Calculated properties

[HSE] rhombohedral RhAgNa2Cl6 (space group R3): computed minimum vertical band gap = 3.533 eV
[GGA-PBEsol] trigonal Zn3HgSe3Te (space group P3m1): Hill shear modulus = 22.04 GPa, VRH-averaged elastic modulus E = 58.42 GPa, C11 = 84.51 GPa, C12 = 42.41 GPa, C13 = 35.31 GPa, C33 = 108.0 GPa
[GGA-PBEsol] triclinic SnKS3 (space group P-1), -1.5% isotropic strain within the (001) plane (remark: without LO-TO splitting): highest phonon wavenumber at q = 0 (without LO–TO splitting) = 461 1/cm
[GGA-PBEsol] hexagonal LiCsSe (space group P-6m2) (remark: doubtful): directional harmonic mean hole mass ⟨1/mh*⟩⁻¹ = 1.149 mₑ